Computed values

CH₃C(ads) on Mo(110) by optB88-vdW//rev-vdW-DF2 (remark: the same calculation in rev-vdW-DF2 missed its lab check) => ΔEf [CH₄(g)/H₂(g) reference] 0.74 eV
chain-C6 adsorbed on Ir(211), chain-C6: a chain of bare carbon atoms by RPBE//rev-vdW-DF2 (remark: the same calculation in rev-vdW-DF2 missed its lab check) => ΔEf [CH₄(g)/H₂(g) reference] 11.40 eV
interstitial H near the interface of Al2O3 on 4H-SiC(0001), 1.2 Å into the amorphous Al2O3 from interface 1, the Si face, (0001), of 4H-SiC against Al2O3, bonded to 1 O at charge +1, bonded to 2 Al at charge -1, Fermi level at the VBM of 4H-SiC, against H2 molecules by HSE (remark: one site in one model; includes a wider rearrangement of the stack; its depth differs with its charge; not checked against measurements) => E_f (q = -1) 2.92 eV
SiHF₂ surface species on an MoSi₂(112) slab (tetragonal, Si-terminated) by optB88-vdW//rev-vdW-DF2 (remark: the same calculation in rev-vdW-DF2 missed its lab check; some starts fell apart, so it may be short-lived) => formation energy (gas-phase references: HF, SiH₄, H₂) -3.37 eV
SiI₃ on Ru/Si-terminated RuSi(110) (CsCl prototype) by r2SCAN+rVV10//rev-vdW-DF2 (remark: the same calculation in rev-vdW-DF2 missed its lab check) => formation energy (gas-phase references: HI, SiH₄, H₂) -4.59 eV
Rh (Fm-3m, no. 225), neutral single vacancy by r²SCAN (remark: not checked against measurements) => formation energy E_f 1.84 eV
CH₃NHCH₂ on δ-Ni₂Si(100), Ni-terminated, in the b < a < c axis setting by RPBE//rev-vdW-DF2 (remark: the same calculation in rev-vdW-DF2 missed its lab check) => formation energy (gas-phase references: CH₄, NH₃, H₂) 2.27 eV
BHOH adsorbed on W(110) by rev-vdW-DF2 (remark: this method missed its lab check) => formation energy (gas-phase references: BH₃, H₂O, H₂) -3.16 eV
interstitial H near the SiO₂/Si(111) interface, 2.5 Å into the Si from interface 2, bonded to 2 Si at charge +1, bonded to 1 Si at charge -1, Fermi level at the VBM of Si, against H2 molecules by HISS (remark: one site in one model; not checked against measurements) => E_f (q = +1) 0.71 eV, E_f (q = 0) 1.88 eV, E_f (q = -1) 2.80 eV
interstitially incorporated O₂ molecule in amorphous indium-zinc oxide (In:Zn molar ratio of 1:1), at a site beside a void where it rests at charge -1 as a superoxide ion, with O bonded to Zn at 1.99 Å, Zn at 2.09 Å, and O bonded to Zn at 2.32 Å, In at 2.41 Å, Fermi level at the conduction band minimum, against O2 gas by HSE (remark: a learned potential made the glass; not checked against measurements, and a related check on crystals missed; without dispersion; one site in one model; includes a lasting rearrangement of the glass) => E_f (q = -2) 0.53 eV
atomic O on the Si-terminated C54-TiSi₂(111) surface precovered with 13.2 Si atoms/nm², A = 1.36 nm² by optB88-vdW//rev-vdW-DF2 (remark: the same calculation in rev-vdW-DF2 missed its lab check on clean surfaces; the search may have missed a lower arrangement of the layer) => ΔEf [H₂O(g)/H₂(g) reference] -1.09 eV, E_ads − E_ads(clean surface), positive if weaker 0.12 eV
interstitially incorporated N₂ molecule in amorphous indium-zinc oxide (In:Zn molar ratio of 1:3), cavity-adjacent position occupied in the 0 charge state by molecular N₂, both N atoms uncoordinated by metal, εF at the CBM, chemical potential taken from N₂ gas by HISS (remark: a learned potential made the glass; not checked against measurements; without dispersion; one site in one model) => E_f (q = 0) 1.94 eV